DFT results

formula, symmetry, system, theory, remark, result
clean (111) surface of copper, -, "surface Cu atom (bonded to 9 Cu, and to Mo of the adsorbate; level with the adsorbate-free surface's top heavy atom) beside the adsorbed product of the step MoO2Cl2 → MoO2Cl* + Cl*, surface concentration Γ = 1.14 nm⁻²", r²SCAN on r²SCAN+rVV10 geometries, the product may have lower forms, "Cu Bader charge (ground state) -0.19 e; Bader charge on Cu in the core-hole state, including the charge of the hole 0.30 e"
an extra Cu atom in borosilicate glass with four B to 15 Si, -, "charge 0, mean over cells", r2SCAN, the glass is a bond-switching model, Q_Bader(Cu) at the saddle point of the migration path 0.16 e; total magnetic moment at the transition state of migration 1 Bohr magnetons; shortest interatomic distance to Cu at the migration transition state 2.25 Å; host strain energy at the saddle point of the hop 0.11 eV
interstitially incorporated Cu in amorphous Ru70Ta30, -, "largest-void insertion with ionic relaxation, mean of the per-site values", r2SCAN, a learned potential made the glass, "net atomic charge of Cu from Bader analysis, saddle point of the easiest hop -0.21 e; QTAIM atomic volume of Cu at the saddle point of the hop with the smallest migration barrier 11.9 Å3; local magnetic moment of Cu at the transition state of the lowest-barrier jump 0.0 Bohr magnetons; NN distance of Cu (saddle point, lowest-barrier hop) 2.40 Å"
AlTiN2, "I41/amd, no. 141", "Cu diffusing interstitially, chemically ordered alloy", r2SCAN, -, "Bader charge on Cu in the most stable configuration 0.09 e; m_Cu, lowest-energy state 0.0 Bohr magnetons; relaxation volume in the lowest-energy state 18.5 Å3; nearest copper-nitrogen separation in the lowest-energy state 1.85 Å; nearest copper-aluminum separation in the lowest-energy state 2.12 Å; nearest copper-titanium separation in the lowest-energy state 2.24 Å"
CdS, P63mc, "interstitial Cu at the I2 stacking fault on (0001), charge +1", r2SCAN, -, "net atomic charge of Cu from Bader analysis, lowest-energy site in the fault 0.45 e; d_min(Cu–X) at the minimum-energy site in the fault, X = any neighbouring atom 2.32 Å; Bader charge on Cu in the bulk-like region far from the fault 0.44 e; Cu nearest-neighbour distance far from the fault plane 2.31 Å"
"interstitial metal atom, Cu, in organosilicate low-k dielectric (SiCOH) with [CH3]/[Si] = 2/3", -, "charge +2 e, most stable site in each amorphous cell, cell-averaged", r2SCAN, the glass is a bond-switching model, "Bader effective charge of Cu, positive for electron loss 1.25 e; total magnetic moment 1 Bohr magnetons"
Ti2CN, "I41/amd, no. 141", "Cu diffusing by the vacancy mechanism, atomically ordered alloy, impurity substituting for titanium and paired with a vacant titanium site", r2SCAN, -, Bader charge on Cu at the saddle point 0.56 e; Cu magnetic moment at the saddle point 0.0 Bohr magnetons; V_rel (saddle point) 5.2 Å3; minimum Cu-C distance at the transition state 1.91 Å; minimum Cu-N distance at the transition state 2.11 Å
interstitially incorporated Cu in amorphous Ta3N5, -, "q = +1 e, averaged over the simulation cells", r2SCAN, a learned potential made the glass, Bader atomic charge of Cu at the migration starting point 0.66 e; total spin moment at the initial state (IS) of the hop 0 Bohr magnetons; nearest-neighbour distance of Cu in the initial state of migration 1.98 Å; glass strain energy at the initial minimum of the migration path 0.52 eV
Cu adatom on a free-standing 1T-TiS2 monolayer containing a single top-layer S vacancy, -, adsorbed from above, r²SCAN+rVV10, -, "Bader effective charge of Cu, positive for electron loss 0.36 e; Cu magnetic moment (Hirshfeld) 0.04 Bohr magnetons; total magnetic moment 3 Bohr magnetons; nearest-neighbor Cu–S distance 2.15 Å; nearest-neighbor Cu–Ti distance 2.65 Å"
silver, "Fm-3m, no. 225", "brittle cleavage along a (111) sheet of Cu solutes occupying Ag lattice sites, 3.42 Cu atoms/nm² (1 per 4 primitive in-plane cells), charge-neutral supercell, cleavage plane between atomic layers 2.37 Å apart, Cu in the crystal prior to cleavage", r2SCAN, -, QTAIM atomic charge q(Cu) 0.10 e; shortest Cu-Ag interatomic distance 2.829 Å; expansion perpendicular to the sheet -0.12 Å
osmium, "P63/mmc, no. 194", substitutional Cu atom, r2SCAN, -, QTAIM atomic charge q(Cu) 0.21 e; magnetic moment on the Cu atom 0.0 Bohr magnetons; trace of the relaxation volume tensor -1.5 Å3; shortest Cu-Os interatomic distance 2.68 Å
MoN, Pnma, Cu on N's site, r2SCAN, -, QTAIM atomic charge q(Cu) -0.61 e; magnetic moment on the Cu atom 0.0 Bohr magnetons; trace of the relaxation volume tensor 8.5 Å3; shortest Cu-Mo interatomic distance 2.34 Å; shortest Cu-N interatomic distance 2.84 Å